elementary step N2* → 2N* on Ru(0001) in the presence of 5.9 NH* per nm², slab cell with a surface area of 1.02 nm²
functional: harmonic transition-state theory on rev-vdW-DF2
remark: this method missed its lab check on clean surfaces' barriers; the barrier may be too high, as the path starts above the reactants' lowest state
log10 of the forward rate coefficient in s⁻¹ at 200 °C: -8.0
log10 of the forward rate coefficient in s⁻¹ at 300 °C: -4.5
log10 of the forward rate coefficient in s⁻¹ at 400 °C: -2.1
log10 of the backward rate constant in site⁻¹ s⁻¹ at 300 °C and unit coverages: -9.8
log10 of the reactive sticking probability at 300 °C, assuming no blocking by the layer: -13.1

*CH3C(CH2)OH → *CH3C(CH)OH + *H over Rh(211)
functional: harmonic transition-state theory on rev-vdW-DF2
remark: this method missed its lab check on barriers
log10 of the forward rate coefficient in s⁻¹ at 200 °C: 9.9
log10 of the forward rate coefficient in s⁻¹ at 300 °C: 10.5
log10 of the forward rate coefficient in s⁻¹ at 400 °C: 10.9
log10 of the backward rate constant in site⁻¹ s⁻¹ at 300 °C and unit coverages: 8.4
log10 of the reaction probability per incident gas molecule at 300 °C: 0.0

decomposition of adsorbed SiCl3CH3 to adsorbed CH3 and adsorbed SiCl3 on the Mo(110) surface
functional: harmonic transition-state theory on rev-vdW-DF2
remark: this method missed its lab check on barriers; the path may rise further; only an estimate, as no saddle converged; further bonds break past the saddle
log10 of the forward rate coefficient in s⁻¹ at 200 °C: 10.7
log10 of the forward rate coefficient in s⁻¹ at 300 °C: 10.9
log10 of the forward rate coefficient in s⁻¹ at 400 °C: 11.1
log10 of the backward rate constant in site⁻¹ s⁻¹ at 300 °C and unit coverages: -3.2
log10 of the reaction probability per incident gas molecule at 300 °C: -0.1

Ir(CH2CHCH2)* + O* → Ir(CH2CHCH)* + OH* on Ir(111)
functional: harmonic transition-state theory on rev-vdW-DF2
remark: this method missed its lab check on barriers
log10 k_fwd (s⁻¹ per site, unit coverages) at 200 °C: -1.1
log10 k_fwd (s⁻¹ per site, unit coverages) at 300 °C: 1.2
log10 k_fwd (s⁻¹ per site, unit coverages) at 400 °C: 2.8
log10 of the backward rate constant in site⁻¹ s⁻¹ at 300 °C and unit coverages: 6.4